When Pd<sub>2</sub>GeO<sub>6</sub> (C2/m, monoclinic) (at 600 K) is calculated with r²SCAN+rVV10, the lattice thermal conductivity (a) is 24 W/(m K), the lattice thermal conductivity (b) is 43 W/(m K) and the lattice thermal conductivity (c) is 18 W/(m K).

We ran DFT (r2SCAN) on ordered Sn<sub>0.5</sub>Ge<sub>0.25</sub>Si<sub>0.25</sub> (I-42d, tetragonal) (at 600 K) and found that its lattice thermal conductivity is 25 W/(m K), its isotopically pure lattice thermal conductivity is 26 W/(m K), its lattice thermal conductivity in 100 nm grains is 5.9 W/(m K), its lattice thermal diffusivity is 17 mm²/s, its isochoric heat capacity is 1.45 MJ/(m³ K) and its heat capacity weighted anharmonic linewidth percent of frequency is 1.0.

When CaAsP<sub>2</sub> (P-1, triclinic) (at 300 K) is calculated with DFT (r2SCAN), the lattice thermal conductivity (a) is 5.0 W/(m K), the lattice thermal conductivity (b) is 3.1 W/(m K) and the lattice thermal conductivity (c) is 4.6 W/(m K).

We ran DFT (r2SCAN) on CuMnAsS<sub>4</sub> (Imma, orthorhombic) (at 300 K) (remark: metallic, and in good metals electrons carry most of the heat; the lattice part leaves out scattering by electrons, so may be too high) and found that its lattice thermal conductivity is 3.3 W/(m K), its isotopically pure lattice thermal conductivity is 3.3 W/(m K), its lattice thermal conductivity in 100 nm grains is 2.2 W/(m K), its lattice thermal diffusivity is 1.5 mm²/s, its isochoric heat capacity is 2.10 MJ/(m³ K) and its heat capacity weighted anharmonic linewidth percent of frequency is 3.9.

We ran DFT (r2SCAN) on Ba<sub>2</sub>Mg<sub>2</sub>B<sub>2</sub>TeO<sub>10</sub> (Cmce, orthorhombic) (at 300 K) and found that its lattice thermal conductivity (a) is 4.0 W/(m K), its lattice thermal conductivity (b) is 3.1 W/(m K) and its lattice thermal conductivity (c) is 2.5 W/(m K).

When InSiS<sub>3</sub> (C2/m, monoclinic) (at 300 K) is calculated with r²SCAN+rVV10, the lattice thermal conductivity is 2.8 W/(m K), the isotopically pure lattice thermal conductivity is 2.8 W/(m K), the lattice thermal conductivity in 100 nm grains is 2.2 W/(m K), the lattice thermal diffusivity is 1.7 mm²/s, the isochoric heat capacity is 1.64 MJ/(m³ K) and the heat capacity weighted anharmonic linewidth percent of frequency is 2.6.

We ran DFT (r2SCAN) on AuGaS2 (R-3m) (at 300 K) and found that its lattice thermal conductivity (a) is 5.4 W/(m K), its lattice thermal conductivity (b) is 5.4 W/(m K) and its lattice thermal conductivity (c) is 12 W/(m K).

We ran DFT (r2SCAN) on CuPdO2 (Pmna) (at 600 K) and found that its lattice thermal conductivity (a) is 24 W/(m K), its lattice thermal conductivity (b) is 24 W/(m K) and its lattice thermal conductivity (c) is 26 W/(m K).

When Ag<sub>2</sub>Mn(BO<sub>3</sub>)<sub>2</sub> (R-3, rhombohedral) (at 600 K) is calculated with r²SCAN+U, the lattice thermal conductivity is 1.7 W/(m K), the isotopically pure lattice thermal conductivity is 1.7 W/(m K), the lattice thermal conductivity in 100 nm grains is 1.6 W/(m K), the lattice thermal diffusivity is 0.50 mm²/s, the isochoric heat capacity is 3.41 MJ/(m³ K) and the heat capacity weighted anharmonic linewidth percent of frequency is 5.3.

When BiMg<sub>2</sub>IrO<sub>8</sub> (Cmmm, orthorhombic) (at 600 K) is calculated with DFT (r2SCAN), the lattice thermal conductivity is 5.7 W/(m K), the isotopically pure lattice thermal conductivity is 5.8 W/(m K), the lattice thermal conductivity in 100 nm grains is 4.2 W/(m K), the lattice thermal diffusivity is 1.7 mm²/s, the isochoric heat capacity is 3.29 MJ/(m³ K) and the heat capacity weighted anharmonic linewidth percent of frequency is 3.6.

We ran r²SCAN+U on CoGa2O4 (Imma) (at 300 K) and found that its lattice thermal conductivity is 28 W/(m K), its isotopically pure lattice thermal conductivity is 28 W/(m K), its lattice thermal conductivity in 100 nm grains is 12 W/(m K), its lattice thermal diffusivity is 9.2 mm²/s, its isochoric heat capacity is 3.06 MJ/(m³ K) and its heat capacity weighted anharmonic linewidth percent of frequency is 1.3. When CoGa2O4 (spinel, Fd-3m) is measured, the thermal conductivity is 13.4 W/(m K) (single crystal, 298 K).

When ZnGeO3 (Pnma) (at 600 K) is calculated with DFT (r2SCAN), the lattice thermal conductivity (a) is 3.7 W/(m K), the lattice thermal conductivity (b) is 3.6 W/(m K) and the lattice thermal conductivity (c) is 3.4 W/(m K).

We ran DFT (r2SCAN) on HfZrSi<sub>2</sub>O<sub>8</sub> (I-4m2, tetragonal) (at 300 K) and found that its lattice thermal conductivity (a) is 17 W/(m K), its lattice thermal conductivity (b) is 17 W/(m K) and its lattice thermal conductivity (c) is 18 W/(m K).

When BaYCuTe<sub>3</sub> (Cmcm, orthorhombic) (at 300 K) is calculated with r²SCAN+rVV10, the lattice thermal conductivity is 1.6 W/(m K), the isotopically pure lattice thermal conductivity is 1.6 W/(m K), the lattice thermal conductivity in 100 nm grains is 1.3 W/(m K), the lattice thermal diffusivity is 1.2 mm²/s, the isochoric heat capacity is 1.31 MJ/(m³ K) and the heat capacity weighted anharmonic linewidth percent of frequency is 2.6.

We ran r²SCAN+rVV10 on WO(P2O7) (C2/m) (at 300 K) and found that its lattice thermal conductivity is 4.7 W/(m K), its isotopically pure lattice thermal conductivity is 4.7 W/(m K), its lattice thermal conductivity in 100 nm grains is 3.4 W/(m K), its lattice thermal diffusivity is 2.2 mm²/s, its isochoric heat capacity is 2.18 MJ/(m³ K) and its heat capacity weighted anharmonic linewidth percent of frequency is 2.1.

When MnScAlS<sub>4</sub> (Imma, orthorhombic) (at 600 K) is calculated with DFT (r2SCAN), the lattice thermal conductivity is 3.0 W/(m K), the isotopically pure lattice thermal conductivity is 3.0 W/(m K), the lattice thermal conductivity in 100 nm grains is 2.0 W/(m K), the lattice thermal diffusivity is 1.5 mm²/s, the isochoric heat capacity is 2.02 MJ/(m³ K) and the heat capacity weighted anharmonic linewidth percent of frequency is 4.8.

When BaMg<sub>3</sub>TiN<sub>4</sub> (Cm, monoclinic) (at 600 K) is calculated with DFT (r2SCAN), the lattice thermal conductivity (a) is 3.5 W/(m K), the lattice thermal conductivity (b) is 5.8 W/(m K) and the lattice thermal conductivity (c) is 3.4 W/(m K).

We ran r²SCAN+rVV10 on Rb<sub>2</sub>Te<sub>5</sub> (C2/m, monoclinic) (at 300 K) and found that its lattice thermal conductivity (a) is 0.83 W/(m K), its lattice thermal conductivity (b) is 0.63 W/(m K) and its lattice thermal conductivity (c) is 0.87 W/(m K).

When Ba2Bi2O7 (Imma) (at 600 K) is calculated with DFT (r2SCAN), the lattice thermal conductivity (a) is 1.6 W/(m K), the lattice thermal conductivity (b) is 1.8 W/(m K) and the lattice thermal conductivity (c) is 1.4 W/(m K).

We ran DFT (r2SCAN) on RuTeSe (P213) (at 300 K) and found that its lattice thermal conductivity is 15 W/(m K), its isotopically pure lattice thermal conductivity is 17 W/(m K), its lattice thermal conductivity in 100 nm grains is 8.6 W/(m K), its lattice thermal diffusivity is 7.7 mm²/s, its isochoric heat capacity is 1.94 MJ/(m³ K) and its heat capacity weighted anharmonic linewidth percent of frequency is 0.21.

When BaSiAs2 (I-42d) (at 300 K) is calculated with r²SCAN+rVV10, the lattice thermal conductivity (a) is 2.1 W/(m K), the lattice thermal conductivity (b) is 2.1 W/(m K) and the lattice thermal conductivity (c) is 1.1 W/(m K).

When NiPO4 (Pnma) (at 300 K) is calculated with r²SCAN+U, the lattice thermal conductivity (a) is 6.5 W/(m K), the lattice thermal conductivity (b) is 7.7 W/(m K) and the lattice thermal conductivity (c) is 7.7 W/(m K).

We ran r²SCAN+U on SrZnVF<sub>6</sub> (P312, trigonal) (at 300 K) and found that its lattice thermal conductivity is 3.3 W/(m K), its isotopically pure lattice thermal conductivity is 3.3 W/(m K), its lattice thermal conductivity in 100 nm grains is 2.5 W/(m K), its lattice thermal diffusivity is 1.3 mm²/s, its isochoric heat capacity is 2.49 MJ/(m³ K) and its heat capacity weighted anharmonic linewidth percent of frequency is 3.2.

When RbMgScCl6 (P-31c) (at 300 K) is calculated with r²SCAN+rVV10, the lattice thermal conductivity is 0.80 W/(m K), the isotopically pure lattice thermal conductivity is 0.81 W/(m K), the lattice thermal conductivity in 100 nm grains is 0.73 W/(m K), the lattice thermal diffusivity is 0.60 mm²/s, the isochoric heat capacity is 1.33 MJ/(m³ K) and the heat capacity weighted anharmonic linewidth percent of frequency is 6.4.

We ran DFT (r2SCAN) on Zn<sub>2</sub>VN<sub>3</sub> (Cmc2<sub>1</sub>, orthorhombic) (at 300 K) and found that its lattice thermal conductivity (a) is 27 W/(m K), its lattice thermal conductivity (b) is 27 W/(m K) and its lattice thermal conductivity (c) is 29 W/(m K).

When Y<sub>2</sub>NiRhO<sub>6</sub> (P2<sub>1</sub>/c, monoclinic) (at 300 K) is calculated with r²SCAN+U, the lattice thermal conductivity is 5.6 W/(m K), the isotopically pure lattice thermal conductivity is 5.6 W/(m K), the lattice thermal conductivity in 100 nm grains is 3.8 W/(m K), the lattice thermal diffusivity is 1.9 mm²/s, the isochoric heat capacity is 2.92 MJ/(m³ K) and the heat capacity weighted anharmonic linewidth percent of frequency is 1.9.

We ran r²SCAN+rVV10 on Sr<sub>2</sub>GeSe<sub>2</sub>S<sub>2</sub> (Ama2, orthorhombic) (at 600 K) and found that its lattice thermal conductivity is 0.63 W/(m K), its isotopically pure lattice thermal conductivity is 0.64 W/(m K), its lattice thermal conductivity in 100 nm grains is 0.56 W/(m K), its lattice thermal diffusivity is 0.41 mm²/s, its isochoric heat capacity is 1.53 MJ/(m³ K) and its heat capacity weighted anharmonic linewidth percent of frequency is 5.6.

We ran r²SCAN+rVV10 on BaAu<sub>2</sub>SiSe<sub>4</sub> (I222, orthorhombic) (at 600 K) and found that its lattice thermal conductivity is 0.55 W/(m K), its isotopically pure lattice thermal conductivity is 0.55 W/(m K), its lattice thermal conductivity in 100 nm grains is 0.49 W/(m K), its lattice thermal diffusivity is 0.36 mm²/s, its isochoric heat capacity is 1.51 MJ/(m³ K) and its heat capacity weighted anharmonic linewidth percent of frequency is 7.8.

We ran DFT (r2SCAN) on BaLaAgO3 (P21/m) (at 300 K) and found that its lattice thermal conductivity (a) is 1.9 W/(m K), its lattice thermal conductivity (b) is 2.4 W/(m K) and its lattice thermal conductivity (c) is 2.2 W/(m K).

When Ca<sub>2</sub>PN<sub>3</sub> (Cmce, orthorhombic) (at 600 K) is calculated with DFT (r2SCAN), the lattice thermal conductivity (a) is 4.9 W/(m K), the lattice thermal conductivity (b) is 3.2 W/(m K) and the lattice thermal conductivity (c) is 3.6 W/(m K).

We ran r²SCAN+U on KVOF3 (Pnma) (at 300 K) and found that its lattice thermal conductivity is 1.3 W/(m K), its isotopically pure lattice thermal conductivity is 1.3 W/(m K), its lattice thermal conductivity in 100 nm grains is 1.2 W/(m K), its lattice thermal diffusivity is 0.55 mm²/s, its isochoric heat capacity is 2.31 MJ/(m³ K) and its heat capacity weighted anharmonic linewidth percent of frequency is 4.9.

When MgScCrS<sub>4</sub> (Imma, orthorhombic) (at 300 K) is calculated with DFT (r2SCAN), the lattice thermal conductivity is 13 W/(m K), the isotopically pure lattice thermal conductivity is 14 W/(m K), the lattice thermal conductivity in 100 nm grains is 6.0 W/(m K), the lattice thermal diffusivity is 7.4 mm²/s, the isochoric heat capacity is 1.81 MJ/(m³ K) and the heat capacity weighted anharmonic linewidth percent of frequency is 0.83.